Task: estimate the r2SCAN result for an unsaturated Ga bond with As_2O back-bonds near the interface of Al2O3 on cation-terminated In0.5Ga0.5As(001) (0.5 Å into the In0.5Ga0.5As from interface 2, the lower cation-terminated (001) face of In0.5Ga0.5As against Al2O3, total charge 0, reaction: Ga-H → bare Ga + H in a nearby bond) (remark: one path at one site in one model; the bonds that change differ from those named; the products have a lower arrangement; only H's modes are counted, with one too many at the saddle; not checked against measurements).
Answer: zero-point energy correction to the forward activation energy, with hydrogen -0.067 eV, ZPE correction to the forward barrier (D) -0.048 eV, ΔZPE of the reverse barrier with hydrogen -0.070 eV, ΔZPE of the reverse barrier with deuterium -0.049 eV, reaction-energy shift from zero-point motion for ¹H 0.003 eV and zero-point energy correction to the reaction energy, with deuterium 0.002 eV

Task: estimate the r2SCAN result for a regular Si-N bond near the interface of Si3N4 on the polar faces of GaN (1.1 Å into the amorphous Si3N4 from interface 2, the N face, (000-1), of GaN against Si3N4, total charge 0, reaction: Si-N + H2O → Si-OH + H-N) (remark: one path at one site in one model; the bonds that change differ from those named; an end point may not be fully relaxed; may include a change elsewhere in the stack; more than one step, with one saddle converged; the path dips below its end; only H's modes are counted, with one too many at the saddle; not checked against measurements).
Answer: zero-point energy correction to the forward activation energy, with hydrogen -0.004 eV, ZPE correction to the forward barrier (D) -0.003 eV, ΔZPE of the reverse barrier with hydrogen 0.019 eV, ΔZPE of the reverse barrier with deuterium 0.014 eV, reaction-energy shift from zero-point motion for ¹H -0.023 eV and zero-point energy correction to the reaction energy, with deuterium -0.016 eV